Calculated properties

Pt3Ni4 (R-3m), (11-20) facet, t_film = 4.0 Å
functional: r²SCAN
surface energy: 2.13 J m⁻²

Cs6OTe2 (Fm-3m), arsenic incorporated on the tellurium sublattice, x_As = 25%
functional: r²SCAN
M_tot per cell: 1 μ_B

Cs4PtO4 (I4/m)
functional: GGA-PBEsol
elastic tensor component C33: 43.32 GPa
elastic tensor component C44: 3.58 GPa
Hill-averaged Poisson ratio: 0.352
longitudinal acoustic velocity (polycrystalline average): 2.330 km s⁻¹
polycrystalline shear wave velocity: 1.113 km s⁻¹
Debye temperature (elastic): 129.9 K

Mg3Hf2TiN6 (C2/m), (100) facet, t_film = 13.2 Å
functional: MACE-MPA-0 (machine-learned potential)
surface energy: 1.17 J m⁻²

LaCo2SiP (I4mm), neutral oxygen interstitial, supercell size: 25 atoms, reference: pure elements
functional: r²SCAN
formation energy: -1.67 eV

HfSn2S4Se2 (C2/m)
functional: rVV10
bulk modulus: 35 GPa

Mg4Rh2Ag3 (P-3m1), (10-10) facet, t_film = 7.7 Å
functional: r²SCAN
vacuum work function: 3.88 eV

Ag2MoBr6 (R-3), sheet, 1 layer
functional: rVV10
vacuum work function: 6.11 eV

LiLa2AuO2Se2 (P-4m2), neutral vacancy on the gold sublattice, supercell size: 32 atoms, reference: pure elements
functional: r²SCAN
formation energy: 0.16 eV

TaFe2Pb3O9 (P-3m1), neutral vacancy on the lead sublattice (site 2 of 2), calculated in a cell of 30 atoms
functional: PBEsol+DMFT
largest long-lived d-shell local moment in the paramagnetic state: 4.584 μ_B
largest instantaneous d-shell moment m_inst: 4.626 μ_B

La2Cu2Ga (Immm)
functional: r²SCAN
volume per atom: 22.0 Å³/atom

Cs2NaMnH6 (P-3m1), neutral interstitial cesium, supercell size: 60 atoms, reference: pure elements
functional: optB88-vdW
remark: doubtful: it includes the strain energy of another functional's geometry
formation energy: 1.00 eV